Crystal, Space group, Theory, Remark, Result
orthorhombic K2Na3Cd5O5F5, "Pmm2, #25", HSE06 hybrid DFT, -, theoretical minimum vertical gap between the valence and conduction bands 1.61 eV
tetragonal Li4TiS4, "I41/amd, #141", "a learned potential, which relaxed it where DFT didn't", -, volume after relaxation with a machine-learning potential only 18.41 A^3/atom; energy of formation from structural optimisation using only a machine-learning force field -1.368 eV per atom; ΔE_hull from MLFF-only structural relaxation 162 meV/atom
tetragonal Ba2CuWO6, "I4/mmm, #139", r²SCAN+rVV10, -, highest magnetic moment on any atom 0.68 Bohr magnetons; saturation magnetization 0.00 T; min(E_non-FM) − EFM -33 meV per magnetic atom
tetragonal MgMo2O7 (magnesium dimolybdate), "P42/m, #84", DFT (PBE), -, magnetic moment per atom 0.00 μ_B/atom
monoclinic Pt4Se3Cl2, "C2/c, #15", r²SCAN+rVV10, -, theoretical V(dE_g/dV) -0.60 eV; bandgap shift per unit pressure 12.8 meV per GPa; theoretical hydrostatic deformation potential of the lowest direct gap (dE_g^dir/dlnV) -0.69 eV
hexagonal LaZnSn, "P63/mmc, #194", DFT (PBE), -, formation energy per atom -0.62 eV per atom
hexagonal La2Fe2Cl, "P63/mmc, #194", r2SCAN meta-GGA, -, calculated density 5.81 g/cm³; formation energy with respect to competing phases 79 meV/atom; cohesion energy 4.37 eV per atom; density of states at the Fermi level 0.36 per eV per atom
rhombohedral Ni9O8F2, "R-3m, #166", r²SCAN+U, the magnetic order is undecided, highest magnetic moment on any atom 1.69 Bohr magnetons; saturation magnetization 0.13 T